formula, system, theory, remark, "ΔE_HOMO relative to the polar Pca2_1 film, aligned at the anions [eV]", "conduction band edge relative to that of the polar Pca21 film, with levels aligned at the anions [eV]"
"HfO2 with the monoclinic P21/c structure, Sc acceptors on 6.25% of the cation sublattice, O-site vacancies (1.56%) providing charge compensation", "epitaxially strained to the (001) plane of the polar phase at -2% biaxial strain, in its own lowest-energy orientation, single Hf30Sc2O63 SQS", HSE06 on r²SCAN+rVV10 geometries, not checked against measurements, -0.14, 0.10
antipolar orthorhombic (Pbca) Hf0.5Zr0.5O2 with Gd on 12.5% of the cation sites and compensating vacancies on 3.12% of the O sites, "clamped to the polar phase's (001) plane at -2% biaxial strain, in its own lowest orientation, one quasi-random Hf14Zr14Gd4O62 cell", HSE06 on r²SCAN+rVV10 geometries, not checked against measurements; 4f levels left out, -0.13, -0.15
antipolar orthorhombic (Pbca) Hf0.5Zr0.5O2 with Y on 12.5% of the cation sites and compensating vacancies on 3.12% of the O sites, "clamped to the polar phase's (111) plane at +2% biaxial strain, in its own lowest orientation, one quasi-random Hf14Zr14Y4O62 cell", HSE06 on r²SCAN+rVV10 geometries, not checked against measurements; the polar phase is strongly distorted, -0.10, 0.01
"Ti:HfO2 in the antipolar Pbca phase, 12.5 cation% Ti", "epitaxially strained to the (001) plane of the polar phase at -2% biaxial strain, in its own lowest-energy orientation, single Hf28Ti4O64 SQS", HSE06 on r²SCAN+rVV10 geometries, not checked against measurements, -0.17, -0.18
antipolar orthorhombic (Pbca) ZrO2 with In on 6.25% of the cation sites and compensating vacancies on 1.56% of the O sites, "clamped to the polar phase's (001) plane at 0% biaxial strain, in its own lowest orientation, one quasi-random Zr30In2O63 cell", HSE06 on r²SCAN+rVV10 geometries, not checked against measurements, -0.12, -0.13
"Pca2₁ HfO2 with 6.25% In on cation sites, compensated by vacancies on 1.56% of O sites", "epitaxially strained to the (001) plane of the polar phase at +2% biaxial strain, in its own lowest-energy orientation, single Hf30In2O63 SQS", HSE06 on r²SCAN+rVV10 geometries, not checked against measurements, -0.02, 0.02
antipolar orthorhombic (Pbca) ZrO2 with La on 12.5% of the cation sites and compensating vacancies on 3.12% of the O sites, "clamped to the polar phase's (111) plane at 0% biaxial strain, in its own lowest orientation, one quasi-random Zr28La4O62 cell", HSE06 on r²SCAN+rVV10 geometries, not checked against measurements; the polar phase is strongly distorted, -0.02, -0.03
"ZrO2 with the monoclinic P21/c structure, La acceptors on 6.25% of the cation sublattice, O-site vacancies (1.56%) providing charge compensation", "epitaxially strained to the (001) plane of the polar phase at 0% biaxial strain, in its own lowest-energy orientation, single Zr30La2O63 SQS", HSE06 on r²SCAN+rVV10 geometries, not checked against measurements, -0.07, 0.07
tetragonal (P42/nmc) ZrO2 with Ga on 6.25% of the cation sites and compensating vacancies on 1.56% of the O sites, "clamped to the polar phase's (001) plane at -2% biaxial strain, in its own lowest orientation, one quasi-random Zr30Ga2O63 cell", HSE06 on r²SCAN+rVV10 geometries, not checked against measurements, -0.17, 0.15
antipolar orthorhombic Pbca ZrO2 with an erbium cation fraction of 6.25% and a compensating oxygen-vacancy concentration of 1.56% of O sites, "epitaxially strained to the (111) plane of the polar phase at -2% biaxial strain, in its own lowest-energy orientation, single Zr30Er2O63 SQS", HSE06 on r²SCAN+rVV10 geometries, not checked against measurements; 4f levels left out, -0.09, -0.10
cation-codoped polar orthorhombic HfO2 containing Y (6.25% of cation sites) and Nb (6.25% of cation sites), "epitaxially strained to the (001) plane of the polar phase at 0% biaxial strain, in its own lowest-energy orientation, single Hf28Y2Nb2O64 SQS", HSE06 on r²SCAN+rVV10 geometries, not checked against measurements, 0.00, 0.00